Simulation summary

| crystal | space group | functional | permittivity at 633 nm (ε1) | permittivity at 633 nm (ε2) |
|---|---|---|---|---|
| MgPdSn | Pnma | r2SCAN meta-GGA | -10 | 14 |
| Dy2Cu2In | P4/mbm, #127 | r2SCAN meta-GGA | -2.0 | 15 |
| MgIrPt2 | Cmmm, #65 | r2SCAN meta-GGA | -14 | 24 |
| Nb12In3Al | Pmmm, #47 | r2SCAN meta-GGA | -2.9 | 27 |
| Nd3B2N4 | Immm | r2SCAN meta-GGA | 6.1 | 3.0 |
| La8AsP3S4 | R-3m, #166 | r2SCAN+rVV10 | 4.5 | 0.79 |
| Sc4TeS2 | Cmcm, #63 | r2SCAN meta-GGA | -4.3 | 14 |
| Ta2PtAl | Immm, #71 | r2SCAN meta-GGA | -1.8 | 18 |
| LaRh6Si4 | P-6m2 | r2SCAN meta-GGA | 3.0 | 26 |
| SbAs3 | Pmm2 | r2SCAN meta-GGA | 4.7 | 25 |
| Pd2Pt5Zn2 | C2/m, #12 | r2SCAN meta-GGA | -16 | 25 |
| YHf4Ru5 | P4/mmm, #123 | r2SCAN meta-GGA | 3.0 | 24 |
| ReTc2N | P-6m2, #187 | r2SCAN meta-GGA | 24 | 27 |
| Ca2ScPt3Ge4 | P-4m2, #115 | r2SCAN meta-GGA | 2.3 | 16 |
| Mg3Pd3Sn | Cmmm | r2SCAN meta-GGA | -10 | 8.2 |
| CaSc3Fe | Pm-3m, #221 | r2SCAN meta-GGA | -1.0 | 21 |
| Mg2Pd2Pt4B | I4/mmm, #139 | r2SCAN meta-GGA | -13 | 31 |
| LaRhAl2 | Cmcm, #63 | r2SCAN meta-GGA | -2.6 | 18 |
| Te3Se | Cmmm, #65 | r2SCAN+rVV10 | -33 | 4.0 |
| Zr4AlC2Bi | P-6m2, #187 | r2SCAN meta-GGA | -0.88 | 17 |
| Hf2RhAl3 | P6_3/mmc, #194 | r2SCAN meta-GGA | 1.3 | 21 |
| K5(CN2)3 | Im-3m | r2SCAN meta-GGA | 2.5 | 0.01 |
| YbNi2Ge | P63/mmc | r2SCAN meta-GGA | -5.6 | 9.2 |
| Ag4Au3 | Immm, #71 | r2SCAN meta-GGA | -16 | 2.3 |
| InZrSe2 | C2/m, #12 | r2SCAN+rVV10 | 7.1 | 11 |
| Sc2VGaN | P4/mmm, #123 | r2SCAN meta-GGA | 14 | 23 |
| Ca3Ni2Si4 | C2/m, #12 | r2SCAN meta-GGA | -0.84 | 11 |
| Pd5Zn2Sb | Fmm2, #42 | r2SCAN meta-GGA | -6.4 | 17 |
| MgCuP | P-62m | r2SCAN meta-GGA | 23 | 2.9 |
| ScSe | P-6m2 | r2SCAN meta-GGA | 6.2 | 8.2 |
| WNi9In2 | P4/mmm, #123 | r2SCAN meta-GGA | -7.8 | 24 |
| Hf2Ir | I4/mcm, #140 | r2SCAN meta-GGA | 1.0 | 16 |